| Crystal | System | Theory | Remark | Result |
|---|---|---|---|---|
| polar orthorhombic (Pca21) Hf0.5Zr0.5O2 with N on 3.12% of the anion sites and compensating vacancies on 1.56% of the O sites | (001) film at +2% biaxial strain, one quasi-random Hf16Zr16O61N2 cell | r2SCAN+rVV10 | - | mean Bader charge of Hf 2.72 e; mean Bader charge of Zr 2.67 e; mean Bader charge of O -1.36 e; mean Bader charge of N -1.70 e |
| tetragonal polymorph of Hf0.5Zr0.5O2 (P42/nmc) | clamped to the polar phase's (101) plane at +2% biaxial strain, in its own lowest orientation, one quasi-random Hf16Zr16O64 cell | r2SCAN+rVV10 | the tetragonal cell is distorted, and is tetragonal only on average | mean Bader charge of Hf 2.73 e; mean Bader charge of Zr 2.70 e; mean Bader charge of O -1.36 e |
| polar orthorhombic (Pca21) HfO2 with uncompensated vacancies on 1.56% of the O sites | clamped to the polar phase's (111) plane at 0% biaxial strain, in its own lowest orientation, Hf32O63 cell | r2SCAN+rVV10 | - | mean Bader charge of Hf 2.69 e; mean Bader charge of O -1.37 e |
| tetragonal polymorph of HfO2 (P42/nmc) | clamped to the polar phase's (011) plane at -1% biaxial strain, in its own lowest orientation | r2SCAN+rVV10 | the tetragonal cell is distorted, and is tetragonal only on average | mean Bader charge of Hf 2.74 e; mean Bader charge of O -1.37 e |
| vacancy-compensated, anion-doped Pca2₁ HfO2 with N on 3.12% of anion sites and 1.56% of O sites empty | (001) film at +2% biaxial strain, Hf32O61N2 cell | r2SCAN+rVV10 | - | mean Bader charge of Hf 2.72 e; mean Bader charge of O -1.37 e; mean Bader charge of N -1.74 e |